Computed values

1. a-SiO2 with 4.1 surface OH sites per nm², band of the antisymmetric Si-O stretch of OH bonded to Si (mixed with the bend of OH bonded to Si; one mode per cell) at the reacting site before the step O-H* + SiMe3Cl → O-SiMe3* + HCl, lateral cell size 1.5 nm²: rev-vdW-DF2 (remark: not checked against measurements; one small patch, and a learned potential made the glass) infrared intensity per cell for polarization perpendicular to the surface 29 km/mol
2. gaseous AsOBr2, name: dibromooxoarsenic: G0W0@ωB97X-D3(BJ)//ωB97X-D3(BJ) (remark: not checked against measurements) binding energy of occupied level 7, counted from the highest, with levels of like energy grouped 11.9 eV, binding energy of occupied level 8, counted from the highest, with levels of like energy grouped 12.0 eV, binding energy of occupied level 9, counted from the highest, with levels of like energy grouped 12.2 eV, binding energy of occupied level 10, counted from the highest, with levels of like energy grouped 13.1 eV, binding energy of occupied level 11, counted from the highest, with levels of like energy grouped 13.8 eV, binding energy of occupied level 12, counted from the highest, with levels of like energy grouped 14.2 eV
3. a-InZnO (In:Zn = 1:3), In atom (bonded to 5 O at 2.05 to 2.24 Å), quenched sample no. 6, free of defects: DFT (r2SCAN) (remark: such values missed their lab check, which had only other elements; a learned potential made the glass; the sign means little, as η is near 1) QCC C_Q for In-115 119 MHz, asymmetry parameter of the nuclear quadrupole interaction 0.92
4. Cl-covered InP(110) at a coverage of 2.7 Cl atoms/nm², starting from the clean surface, reaction HCl(g) → Cl(surface) + 1/2 H2(g), lateral cell area of 1.47 nm²: rev-vdW-DF2//r²SCAN+rVV10 (remark: r2SCAN+rVV10 missed its lab check on metals; a rebuilt layer, which a real surface needn't reach) mean differential reaction energy over the range from zero to this coverage -1.01 eV
5. hydroxylated (0001) surface of α-Al2O3 with a bridging OH density of 15.3 nm⁻², Al atom (bonded to 3 C, and to O of the surface) of intact adsorbed Al(iBu)3, at a coverage of 0.73/nm²: r²SCAN ΔSCF on r²SCAN+rVV10 geometries (remark: its lab check passed, but had no case like this) Al 2p3/2 CLS relative to the substrate component -0.85 eV, initial-state contribution to the Al 2p3/2 core-level shift relative to the substrate peak -0.68 eV, ΔBE_final(Al 2p3/2) vs. substrate peak -0.17 eV
6. 4H-silicon carbide, Ag interstitial, 4H polytype, charge 0, spin 1/2, about Cs symmetry, nucleus: Ag with 5 C at 2.00 to 2.44 Å and 5 Si at 2.15 to 2.46 Å, part of the defect, 2.15 Å from the atom with the most spin: r²SCAN on HSE06 geometries (remark: transition-metal guests' couplings missed their lab check; this charge is never the stable one) isotropic hyperfine coupling constant of ¹⁰⁷Ag 11.4 MHz, ¹⁰⁷Ag dipolar hyperfine coupling T (A∥ = a_iso + 2T) -3.39 MHz
7. bare monoclinic HfO2(-111), intact adsorbed AlCl3, coverage 0.76 per nm²: r²SCAN on r²SCAN+rVV10 geometries adsorption-induced vacuum level shift ΔE_vac (relative to the surface without adsorbate) 0.71 eV
8. aqueous cleavage of the Si-Si bond of SiF2-Si on an edge of a ten-atom cage cut from silicon and capped with H, as on a (100) face (a cluster model of silicon) by acid hydrolysis with H3O⁺, with 3 extra explicit water molecules and 1 M etchant, via an associative route: r²SCAN-D4/SMD//B3LYP-D4 (remark: this method missed its lab check; no saddle was found, so a constrained structure stands in for it; probably too high, as the hydronium must stay beside the bond) ΔG of TS1 for Si-O bond formation at 25 °C with respect to the separate reactants 74.1 kJ/mol, TS3 Gibbs energy relative to the reactant asymptote, Si-Si bond rupture, 25 °C 133.7 kJ/mol
9. the reaction SiBr3N(CH3)2* → SiBr2N(CH3)2* + Br* on Si/Ti-terminated C54-TiSi2(131) (axes a < b < c): harmonic transition-state theory on optB88-vdW//rev-vdW-DF2 (remark: the same calculation in rev-vdW-DF2 missed its lab check on barriers; a bond is so stretched that an adsorbate may be little more than its pieces; no saddle was found on the path) common logarithm of the rate constant of the back reaction in s⁻¹ per site, at 300 °C and unit coverages -10.1
10. hexagonal niobium diboride (space group P6/mmm, hexagonal), W hopping between interstitial positions: RPBE on r²SCAN geometries (remark: not checked against measurements; a lower path may be missing) in-plane migration barrier, (001) plane 1.99 eV, migration barrier in all three dimensions 2.70 eV, solution energy at the highest saddle point, relative to bulk W 12.06 eV, migration barrier for purely interstitial diffusion, without occupying a host lattice site 1.47 eV
11. reaction HCOOH* → HCOO* + H* on Ru(0001) precovered with 1.3 COD per nm², 1.59 nm² cell, cod: 1,5-cyclooctadiene: harmonic transition-state theory on rev-vdW-DF2 (remark: this method missed its lab check on clean surfaces' barriers; any barrier to entering the layer is left out) log10 of the reactive sticking coefficient at 300 °C, neglecting site blocking by the layer 0.0
12. wurtzite aluminum nitride (space group P6_3mc, hexagonal), Ti–H complex (Ti_Al–H_i), M_tot = 1 μ_B at q = +1, M_tot = 0 μ_B at q = 0, metastable state at q = 0: hybrid DFT (HSE06) (remark: one charge is never the lowest (negative U); a lower electronic state was found) ΔQ (+1/0) 2.01 amu^½ Å, max. atomic displacement, +1/0 0.21 Å
13. bare rutile TiO2(110), ordered monolayer of the alcohol C10H5F17O (R-OH → RO* + H*, R = 1H,1H,2H,2H-perfluorodecyl, H* on a surface anion), 2.61 molecules per nm², 1 per cell: optB88-vdW on rev-vdW-DF2 geometries (remark: this kind of calculation missed its lab check; sensitive to the slab's thickness; such changes were mostly too negative) surface-dipole contribution to the work function change on coating (vacuum-level step, no band bending) -0.49 eV
14. a-InGaO (In:Ga = 3:1), O atom (of those within 4 Å) whose 1s level changes most at an O vacancy (charge 0): LAK with a full core hole on r²SCAN geometries (remark: such values missed their lab check; a learned potential made the glass; some sites may ionize in a larger cell; some sites aren't minima in HSE06; some sites include a lasting rearrangement of the glass) onset energy E_onset of the O K absorption edge at 0.25 Mb (average of 28 site values, 1 eV broadening, calibrated against the measured ZnO peak) 531.37 eV, photon energy at which the O K-edge absorption cross-section rises to 0.25 Mb (lowest of 28 sites, 1 eV broadening, calibrated on the experimental ZnO peak) 529.79 eV, maximum O K-edge absorption onset over 28 sites (cross-section threshold 0.25 Mb, 1 eV broadening, calibrated to the measured ZnO peak) 532.19 eV, O K-edge onset std. dev. (1σ, 28 sites) 0.50 eV, O K-edge absorption onset averaged over the 10 sites bonded to 2 In and 1 Ga (0.25 Mb threshold, 1 eV broadening, calibrated to the measured ZnO peak) 531.43 eV, O K-edge absorption onset averaged over the 3 sites bonded to 2 In and 2 Ga (0.25 Mb threshold, 1 eV broadening, calibrated to the measured ZnO peak) 531.61 eV
15. the transition state of the gas-phase reaction Hf(MeCp)2(CH3)2 + cyclo[CH2SiH2CH2SiH2] → Hf(CH2SiH2CH2SiH2(cyclo[CHCHCHCHC(CH3)]))(MeCp)(CH3)2, singlet path; second reactant: a molecular model of a carbosilane ring of two Si; surface modeled: a low-k organosilicate: ωB97X-D3(BJ) (remark: another of the model's groups binds in the highest saddle, which may lie too low) magnitude of the imaginary vibrational frequency 194 cm^-1, d(Hf–H) of the shorter extra bond linking the two reactants 2.15 Å, bond order (Mayer) of the shorter extra hafnium–hydrogen bond joining the two reactants 0.21, Hf···H separation in the longer of the additional bonds joining the reactants 2.68 Å, Mayer bond order of the longer additional Hf-H bond between the two reactants 0.13, length of the extra hafnium-silicon bond connecting the two reaction partners 2.95 Å
16. trigonal tin disulfide (space group P-3m1, trigonal), 1T, shear along [1-100] on (0001), with the other stress components fully relaxed: r²SCAN+rVV10 (remark: the indices depend on the axes' setting, which may be turned 180° about c from the usual one) normal strain εn across the shear plane at γ = 8.6% 1.2 %, normal strain εn across the shear plane at γ = 9.2% 1.3 %, normal strain εn across the shear plane at γ = 10.5% 1.5 %, normal strain εn across the shear plane at γ = 14% 2.1 %
17. tetragonal tantalum trialuminide (space group I4/mmm, tetragonal), D0_22, constant P = 4 GPa, tension ∥ [100], other stress components relaxed, stress and strain relative to the hydrostatically compressed cell: DFT (r2SCAN) (remark: past the first instability in r2SCAN) true tensile stress at 13.8% strain 25.0 GPa, true tensile stress at 14.6% strain 25.4 GPa, true tensile stress at 15% strain 25.1 GPa, true tensile stress at 15.6% strain 24.6 GPa, true tensile stress at 16.2% strain 21.0 GPa, true tensile stress at 17.5% strain -1.70 GPa
18. a-GaZnO (Ga:Zn = 5:1), O atom (neighbours Ga at 1.83 Å (which has 4 O), Ga at 1.88 Å (4 O), Ga at 1.90 Å (4 O); 3.55 Å from the defect) at an O vacancy with one H 3.9 Å away (charge +1; as H on metal; the missing O was bonded to 3 Ga; the metals nearest to the vacant site are Ga at 1.8 Å, Ga at 2.1 Å, Ga at 2.4 Å, Ga at 2.9 Å and Ga at 3.2 Å): HSE06 on r²SCAN geometries (remark: such values missed their lab check; a learned potential made the glass) ¹⁷O C_Q 5.71 MHz, asymmetry parameter of the nuclear quadrupole interaction 0.03
19. HCOOH* → CHOH* + O* on Mo(110) precovered with 1.7 C6H6/nm², simulation cell of 1.75 nm² in the surface plane: optB88-vdW//rev-vdW-DF2 (remark: the same calculation in rev-vdW-DF2 missed its lab check on clean surfaces' barriers; the barrier may be too high, as the path starts above the reactants' lowest state; the clean surface's cell may differ in width) change in apparent activation energy relative to the clean surface, both measured from the gas phase 0.11 eV
20. wurtzite gallium nitride (space group P6_3mc, hexagonal), F–P complex (F_N–P_N), charge +2, Cs symmetry, local vibrational mode: the 4th highest of 4, in a phonon gap: DFT (r2SCAN) (remark: its lab check passed, but had no case like this) harmonic vibrational wavenumber 451 cm^-1
21. reaction Ir(MeCp)(chd)* → Ir(MeCp)* + chd* on Ir(111) precovered with 5.6 NH per nm², 1.61 nm² cell, chd: 1,3-cyclohexadiene: r²SCAN+rVV10//rev-vdW-DF2 (remark: the same calculation in rev-vdW-DF2 missed its lab check on clean surfaces' barriers; the layer has a lower arrangement that the search missed; the search may have missed a lower arrangement of the layer; a lower path, on which other bonds change too, may exist; the clean surface's value is doubtful; DFT didn't follow the whole path; it binds differently on the clean surface) change in apparent activation energy relative to the clean surface, both measured from the gas phase 0.79 eV
22. Pca2₁ Hf0.5Zr0.5O2 with 12.5% Sc on cation sites, compensated by vacancies on 3.12% of O sites, (001) film, equibiaxial strain 0%, one SQS realization (Hf14Zr14Sc4O62), lowest unconstrained path found for polarization switching in 32 f.u.: DFT-PBEsol (remark: not checked against measurements) ferroelectric switching barrier 21.6 meV per formula unit
23. (001)Si/Si4O5N2 structure, Si atom (bonded to 3 O at 1.64 to 1.66 Å and 1 Si at 2.48 Å; 1.3 Å from the defect's centre; 4.2 Å into the amorphous Si4O5N2 from the interface) at an O vacancy (charge 0; 4.2 Å into the amorphous Si4O5N2 from the interface) in a stack: HSE06 ΔSCF (remark: atoms' shifts narrowly missed their lab check; one small model of the interface; the frozen core made Si's shifts 12% too large in test molecules; includes this model's interface dipole) Si 2p binding energy minus its mean over interior atoms of the silicon without the defect 3.42 eV
24. silicon (111) capped with OH, one group per top silicon atom, recoil ejection of Si from the surface, Si kicked along the outward surface normal, bonded by 4 Si-Si bonds, 2.92 Å beneath the topmost atom, 1.15 nm² supercell, T = 0 K: HSE06 on r²SCAN geometries (remark: the same calculation in r2SCAN missed its lab check on differences between elements' cohesive energies) unrelaxed removal energy of neutral Si (all atoms fixed) 9.24 eV